Task: estimate the PBE+D3 result for a neutral C-on-Si antisite (site 2 of 2) in 4H-SiC [P63mc] (32-atom cell, C-rich).
Answer: formation energy 3.29 eV

Q: What does GGA-PBE give for the $\mathrm{v_{Ga}}^{×}$ defect in ordered Ga$_{0.5}$Al$_{0.5}$Ni [Fm$\bar{3}$m] (32-atom cell, chemical potentials of the pure elements)?
A: The formation energy is 1.73 eV.

Q: What does MACE-MPA-0 (machine-learned potential) give for the $\mathrm{O_{i}}^{×}$ defect in ordered In$_{0.5}$Al$_{0.5}$N [R$\bar{3}$m] (-0.5% biaxial strain in the (0001) plane of the ordered structure, 28-atom supercell, referenced to the pure elements)?
A: The formation energy is 1.17 eV.

Task: estimate the LDA result for the $\mathrm{v_{As}}^{×}$ defect (site 1 of 3) in Al$_{5}$GaNP$_{2}$As$_{3}$ [Cm] (36-atom cell, chemical potentials of the pure elements).
Answer: formation energy 2.51 eV